Within r2SCAN-D4/SMD//B3LYP-D4 with no outer waters, the reaction [Ga(H2O)6]³⁺ + C4H13N3 ⇌ [Ga(C4H13N3)(H2O)3]³⁺ + 3 H2O in aqueous solution (ligand, in any protonation state: diethylenetriamine) (remark: the same calculation in ωB97M-V/SMD missed its lab check; the method's mean absolute error on like measurements is 10.1 log units) is found to have a log10 K_assoc at T = 25 °C of 26.9.
The band of the antisymmetric N-H stretch of NH2 bonded to Hf (3 modes per cell) at the reacting site after the step N-HfCl(NH2)2* + NH3 → N-Hf(NH2)3* + HCl (earlier: HfCl4 binds at N-H and loses Cl as HCl, then NH3 replaces the grafted group's Cl with NH2, releasing HCl (twice)) on β-Si3N4(0001) with 6.0 NH2 and 6.0 NH per nm² (1.5 nm² cell) was studied in PBEsol (remark: such values missed their lab check in r2SCAN+rVV10; the product may have lower forms), where its intensity-weighted mean harmonic frequency equals 3489 1/cm.
Within ωB97M-V/SMD//B3LYP-D4, the transition state in the aqueous cleavage of the Si-C bond of SiH-CH2 at a corner of the cage Si4(CH2)6, whose other corners bear H (a cluster model of SiC) by HF2⁻ (3 further explicit waters, etchant at 1 mol/L, direct path with no adduct; at this point: Si-F forms, Si-C breaks and H transfer) is found to have a Wiberg bond order (WBO) of the silicon–carbon bond to the leaving group of 0.25, an IAO charge on the central Si atom of 1.35 e, an IAO charge on the leaving C of -1.16 e and a WBI of the forming Si–F bond of 0.44.
The band of the symmetric C-H stretch of CH3 bonded to C (2 modes per cell) at the reacting site after the step SiH3(NiPr2) → SiH3* + NiPr2* on clean (0001) surface of ruthenium (1.0 nm² supercell) was studied in rev-vdW-DF2 (remark: the product may have lower forms), where its ⟨d⟩ of the stretching bonds equals 1.101 Å.
Within HSE06 on r2SCAN geometries, O-substituted AlAs (F-43m, 3.12% O occupancy on the As site, 6.8×10²⁰ cm⁻³) (neutral dopant in a 3m configuration, repeated periodically, cell clamped at the dopant-free r2SCAN lattice, SO coupling ignored) (remark: not checked against measurements) is found to have a mag. moment/dopant of 1 μ_B, a μ(O) of 0.05 μ_B and a spin magnetic moment on the atoms coordinating O of 0.16 μ_B.
An O atom (bonded to 3 Ga; 2.96 Å from the defect) at an O vacancy (charge 0; the missing O was bonded to 1 In and 2 Ga; nearest metals Ga at 1.5 Å, In at 1.9 Å, Ga at 2.4 Å, In at 3.2 Å and Ga at 3.6 Å) in In-Ga-O in the amorphous phase (In:Ga at. ratio 1:2) was studied in HSE06 on r2SCAN geometries (remark: such values missed their lab check; a learned potential made the glass), where its ¹⁷O QCC (C_Q) equals 4.58 MHz.
Within r2SCAN ΔSCF on r2SCAN+rVV10 geometries, a surface Ga atom (bonded to 3 As, and to Cl of the adsorbate; 0.4 Å below the adsorbate-free surface's top heavy atom; one of 2 alike) beside intact adsorbed TiCl4 on clean GaAs(110) slab (adsorbed at an areal density of 0.74/nm²) (remark: its lab check passed, but had no case like this) is found to have a Ga 2p3/2 binding energy shift relative to the substrate peak of 0.34 eV, an initial-state contribution to the Ga 2p3/2 core-level shift relative to the substrate peak of 0.07 eV and a final-state (screening) contribution to the Ga 2p3/2 binding energy shift from the substrate line of 0.27 eV.
Within binary-encounter-Bethe (BEB) theory on Hartree-Fock orbitals with an ωB97M-V threshold, gaseous Si(SiH3) (name: (silyl)silicon) (remark: this method missed its lab check) is found to have a maximum total ionisation cross section by electron impact of 8.96 Å².